Simulation summary

With DFT (r2SCAN), we obtain for Ga2GeS (I-42d) a formation energy from the elements of -0.38 eV/atom.

With r²SCAN+rVV10, we obtain for Bi24TaAs7S48 (P1) a formation energy from the elements of -0.37 eV/atom.

With r²SCAN+rVV10, we obtain for Cd(C6H4N5)2·2H2O (P2_1/c) a bulk modulus of 27 GPa.

Calculations on Hf2ZrN4 (Fd-3m) with DFT (r2SCAN) yield a bulk modulus of 225 GPa.

With DFT (r2SCAN), we obtain for ErNiAl4 (Cmcm) a mass per unit volume of 5.51 g/cc, an energy relative to competing phases of -1 meV atom⁻¹ and a Fermi-level density of states of 0.31 per eV per atom.

Calculations on Cs8Cd7In8WF48 (Cm) with DFT (r2SCAN) (remark: the magnetic order is undecided) yield a magnetic moment per atom of 0.04 μB/atom.

With r²SCANh, we obtain for LiCu7Ga8O16 (C2/m) a formation energy from the elements of -1.61 eV/atom.

With DFT (r2SCAN), we obtain for YNbN2 (P6_3/mmc) a rigidity modulus of 167 GPa and a Young's modulus (Y) of 409 GPa.

With r²SCAN, without spin-orbit coupling, over all directions, we obtain for zinc blende SiC an average electron effective mass of 0.30 mₑ. Measurements on SiC (F-43m) find an electron mass of 0.31 m_e (zincblende).

With DFT (r2SCAN), we obtain for Fe2NiB (I-4) a rigidity modulus of 96 GPa and a Young's modulus (Y) of 251 GPa.

With the study of a defect in DD-RSH-CAM (with r²SCAN's lattice and size correction), we obtain for the point defect Y_Ti in n = 2 Ruddlesden–Popper Sr3Ti2O7 a DD-RSH-CAM donor transition level below the conduction band minimum of 3.52 eV, a defect acceptor ionization energy EA − EV from DD-RSH-CAM of 1.38 eV and a distance of the deepest charge transition level from the closer band edge, calculated with DD-RSH-CAM of 1.38 eV.

Calculations on PbSnTe2 (R-3m) with DFT (r2SCAN) yield a rigidity modulus of 28 GPa and a Young's modulus (Y) of 70 GPa.

Calculations on a Mn3CoRu2As3(111) slab (Amm2) with DFT (r2SCAN) yield a surface energy of 1.24 J/m².

With hybrid DFT (HSE06), we obtain for monoclinic HfMo2O8 (C2/c) a calculated lowest direct bandgap of 4.55 eV, a mass per unit volume of 5.79 g/cc and an energy relative to competing phases of 44 meV atom⁻¹.

Calculations on ScAl3N4 (Pm) with hybrid DFT (HSE06) yield a calculated band gap of 4.96 eV.

Calculations on spinel CdIn2O4 with DFT (r2SCAN) yield a formation energy from the elements of -1.70 eV/atom.